- Rh3GeBi2 (space group Cm), Pb substituting for Bi, 1 in 12: r2SCAN density of electronic states g(E) within roughly 0.4 eV on either side of the Fermi level 0.505 states/eV per atom
- ZrPd4Al3 (space group R-3m): r2SCAN+SOC density of electronic states g(E) within roughly 0.4 eV on either side of the Fermi level 0.504 states/eV per atom
- Ag7Al (space group P-1), neutral N at an interstitial site (N_i), 24 atoms per supercell: r2SCAN density of electronic states g(E) within roughly 0.4 eV on either side of the Fermi level 0.255 states/eV per atom
- La4AgAl (space group P4/mmm): BEEF-vdW density of electronic states g(E) within roughly 0.4 eV on either side of the Fermi level 1.285 states/eV per atom
- pentatantalum trisilicide (Ta5Si3) (space group Fmmm), Mn incorporated on the Si sublattice (Mn_Si) (10-fold site), site fraction 1/12: r2SCAN density of electronic states g(E) within roughly 0.4 eV on either side of the Fermi level 0.325 states/eV per atom, spin polarization P close to the Fermi level -6.93 %, total magnetization of the cell 3.815 μ_B, maximum local spin moment 3.489 μ_B
- La2AuZn4Al3 (space group P-4m2): r2SCAN density of electronic states g(E) within roughly 0.4 eV on either side of the Fermi level 0.457 states/eV per atom
- Sr2Mg2SiGe (space group P4mm), Pb substituting for Mg, 1 in 8: HSE06 density of electronic states g(E) within roughly 0.4 eV on either side of the Fermi level 0.200 states/eV per atom
- Y8C3NS4 (space group R-3m), neutral S vacancy (V_S) (site 2 of 2), 32 atoms per supercell: PBEsol density of electronic states g(E) within roughly 0.4 eV on either side of the Fermi level 0.238 states/eV per atom